Computed values

gaseous InBr3(OMe2)⁻ (doublet, in loosely held pieces, anion of: tribromo(dimethyl ether)indium) was studied in ωB97X-D3(BJ), where its Hirshfeld atomic charge of In equals 0.21 e, its min. signed Hirshfeld charge on one Br atom equals -0.39 e, its highest Hirshfeld charge on any Br atom equals -0.37 e, its Hirshfeld spin density on In equals 0.62 and its unpaired spin population on each bromine from Hirshfeld analysis equals 0.12.
gaseous InMe3(NH3)⁻ (doublet, in loosely held pieces, anion of: amminetrimethylindium) was studied in ωB97X-D3(BJ) (remark: the ion is at best metastable), where its Hirshfeld atomic charge of In equals 0.10 e and its Hirshfeld spin density on In equals 0.74.
gaseous InHI⁺ (singlet, cation of: hydridoiodoindium) was studied in ωB97X-D3(BJ), where its Hirshfeld atomic charge of In equals 0.87 e, its Hirshfeld atomic charge of H equals 0.00 e and its Hirshfeld atomic charge of I equals 0.13 e.
gaseous InMe2(OSiMe3)⁺ (doublet, cation of: dimethyl(trimethylsiloxo)indium) was studied in ωB97X-D3(BJ), where its Hirshfeld atomic charge of In equals 0.81 e, its lowest net Hirshfeld charge of an individual CH₃ ligand equals 0.03 e, its highest signed partial charge on one Me ligand (Hirshfeld partitioning) equals 0.22 e, its Hirshfeld charge on the trimethylsiloxo ligand equals -0.06 e, its Hirshfeld spin density on In equals 0.11 and its minimum stockholder (Hirshfeld) spin population summed over the atoms of one methyl ligand equals 0.07.
gaseous InMeCl⁺ (singlet, cation of: chloro(methyl)indium) was studied in ωB97X-D3(BJ), where its Hirshfeld atomic charge of In equals 0.97 e, its methyl ligand Hirshfeld charge q(Me) equals 0.11 e and its Hirshfeld atomic charge of Cl equals -0.08 e.
Within ωB97X-D3(BJ), gaseous InCl2(OH2) (name: aquadichloroindium) is found to have a Hirshfeld atomic charge of In of 0.45 e, a Hirshfeld charge on each Cl atom of -0.30 e, a Hirshfeld charge on the aqua ligand of 0.17 e, a Hirshfeld spin density on In of 0.71, an unpaired spin population on each chlorine from Hirshfeld analysis of 0.13 and a Hirshfeld spin population on the aqua ligand of 0.02.
gaseous InHF⁻ (singlet, anion of: fluorohydridoindium) was studied in ωB97X-D3(BJ), where its Hirshfeld atomic charge of In equals -0.19 e, its Hirshfeld atomic charge of H equals -0.30 e and its Hirshfeld atomic charge of F equals -0.51 e.
gaseous InMe(NCO)⁻ (singlet, anion of: (isocyanato)(methyl)indium) was studied in ωB97X-D3(BJ), where its Hirshfeld atomic charge of In equals 0.03 e, its methyl ligand Hirshfeld charge q(Me) equals -0.39 e and its Hirshfeld charge on the isocyanato ligand equals -0.64 e.
gaseous InBr3⁺ (doublet, cation of: indium tribromide) was studied in ωB97X-D3(BJ), where its Hirshfeld atomic charge of In equals 0.73 e, its min. signed Hirshfeld charge on one Br atom equals 0.01 e, its highest Hirshfeld charge on any Br atom equals 0.13 e, its Hirshfeld spin density on In equals 0.01, its least positive Hirshfeld spin population of any bromine atom equals 0.00 and its highest bromine atomic spin population (Hirshfeld) equals 0.50.
gaseous InMe2Cl (name: chlorodimethylindium) was studied in ωB97X-D3(BJ), where its Hirshfeld atomic charge of In equals 0.63 e, its Hirshfeld charge q(CH3) of each methyl ligand equals -0.15 e and its Hirshfeld atomic charge of Cl equals -0.33 e.
gaseous InMe2(CH2tBu)⁻ (doublet, anion of: dimethyl(neopentyl)indium) was studied in ωB97X-D3(BJ), where its Hirshfeld atomic charge of In equals 0.10 e, its Hirshfeld charge q(CH3) of each methyl ligand equals -0.35 e, its Hirshfeld charge on the neopentyl ligand equals -0.39 e, its Hirshfeld spin density on In equals 0.74, its Hirshfeld spin on each CH₃ ligand equals 0.08 and its Hirshfeld spin population on the neopentyl ligand equals 0.09.
gaseous InF3(NCMe)⁻ (doublet, in loosely held pieces, anion of: (acetonitrile)trifluoroindium) was studied in ωB97X-D3(BJ), where its Hirshfeld atomic charge of In equals 0.39 e, its Hirshfeld charge on each F atom equals -0.43 e, its Hirshfeld spin density on In equals 0.79 and its unpaired spin population on each fluorine from Hirshfeld analysis equals 0.07.
gaseous InEtCl2⁺ (doublet, cation of: dichloro(ethyl)indium) was studied in ωB97X-D3(BJ), where its Hirshfeld atomic charge of In equals 0.82 e, its Hirshfeld partial charge on the ethyl (Et) ligand equals 0.36 e, its Hirshfeld charge on each Cl atom equals -0.09 e, its Hirshfeld spin density on In equals 0.14, its Hirshfeld spin population of the C2H5 ligand equals 0.71 and its unpaired spin population on each chlorine from Hirshfeld analysis equals 0.07.
gaseous InMe2(NMe2)⁻ (doublet, anion of: (dimethylamido)dimethylindium) was studied in ωB97X-D3(BJ), where its Hirshfeld atomic charge of In equals 0.16 e, its Hirshfeld charge q(CH3) of each methyl ligand equals -0.34 e, its partial charge of the N(CH₃)₂ ligand by Hirshfeld partitioning equals -0.47 e, its Hirshfeld spin density on In equals 0.70, its Hirshfeld spin on each CH₃ ligand equals 0.1 and its Hirshfeld ρ<sub>spin</sub>(NMe₂) equals 0.10.
gaseous InCl2(StBu) (name: (tert-butanethiolato)dichloroindium) was studied in ωB97X-D3(BJ), where its Hirshfeld atomic charge of In equals 0.57 e, its Hirshfeld charge on each Cl atom equals -0.26 e and its Hirshfeld charge on the tert-butanethiolato ligand equals -0.07 e.
gaseous InMe(CF3)⁺ (singlet, cation of: methyl(trifluoromethyl)indium) was studied in ωB97X-D3(BJ), where its Hirshfeld atomic charge of In equals 0.96 e, its methyl ligand Hirshfeld charge q(Me) equals 0.07 e and its q<sub>Hirshfeld</sub>(CF3) equals -0.02 e.
Within ωB97X-D3(BJ), gaseous InMe3(OMe2)⁺ (doublet, cation of: (dimethyl ether)trimethylindium) is found to have a Hirshfeld atomic charge of In of 0.66 e, a lowest net Hirshfeld charge of an individual CH₃ ligand of -0.07 e, a highest signed partial charge on one Me ligand (Hirshfeld partitioning) of 0.19 e, a Hirshfeld charge on the dimethyl ether ligand of 0.29 e, a Hirshfeld spin density on In of 0.12 and a minimum stockholder (Hirshfeld) spin population summed over the atoms of one methyl ligand of 0.04.
gaseous InH(NMe2)⁻ (singlet, anion of: (dimethylamido)hydridoindium) was studied in ωB97X-D3(BJ), where its Hirshfeld atomic charge of In equals -0.19 e, its Hirshfeld partial charge on the terminal hydrogen bound to the central indium equals -0.28 e and its partial charge of the N(CH₃)₂ ligand by Hirshfeld partitioning equals -0.53 e.
Within ωB97X-D3(BJ), gaseous InBr3(PMe3)⁺ (doublet, in loosely held pieces, cation of: tribromo(trimethylphosphine)indium) is found to have a Hirshfeld atomic charge of In of 0.59 e, a min. signed Hirshfeld charge on one Br atom of -0.14 e, a highest Hirshfeld charge on any Br atom of -0.10 e, a Hirshfeld spin density on In of 0.01, a least positive Hirshfeld spin population of any bromine atom of 0.00 and a highest bromine atomic spin population (Hirshfeld) of 0.14.
Within ωB97X-D3(BJ), gaseous InMe2(SMe) (name: (methanethiolato)dimethylindium) is found to have a Hirshfeld atomic charge of In of 0.56 e, a Hirshfeld charge q(CH3) of each methyl ligand of -0.17 e and a Hirshfeld charge on the methanethiolato ligand of -0.22 e.
gaseous InH2(NMe2) (name: (dimethylamido)dihydridoindium) was studied in ωB97X-D3(BJ), where its Hirshfeld atomic charge of In equals 0.51 e, its partial charge (Hirshfeld) per terminal H on the central In equals -0.14 e and its partial charge of the N(CH₃)₂ ligand by Hirshfeld partitioning equals -0.23 e.
Within ωB97X-D3(BJ), gaseous InMe2Ph⁻ (doublet, anion of: dimethyl(phenyl)indium) is found to have a Hirshfeld atomic charge of In of 0.15 e, a Hirshfeld charge q(CH3) of each methyl ligand of -0.34 e, a Hirshfeld charge on the phenyl ligand of -0.46 e, a Hirshfeld spin density on In of 0.73, a Hirshfeld spin on each CH₃ ligand of 0.09 and a Hirshfeld spin population on the phenyl ligand of 0.10.
Within ωB97X-D3(BJ), gaseous InMe(O2CH)⁺ (singlet, cation of: (formato)(methyl)indium) is found to have a Hirshfeld atomic charge of In of 1.02 e, a methyl ligand Hirshfeld charge q(Me) of 0.09 e and a Hirshfeld charge on the formato ligand of -0.10 e.
gaseous InMe2(vinyl)⁻ (doublet, anion of: dimethyl(vinyl)indium) was studied in ωB97X-D3(BJ), where its Hirshfeld atomic charge of In equals 0.12 e, its Hirshfeld charge q(CH3) of each methyl ligand equals -0.35 e, its Hirshfeld partial charge on the CH=CH2 group equals -0.42 e, its Hirshfeld spin density on In equals 0.74, its Hirshfeld spin on each CH₃ ligand equals 0.08 and its net spin population on the vinyl moiety from Hirshfeld partitioning equals 0.10.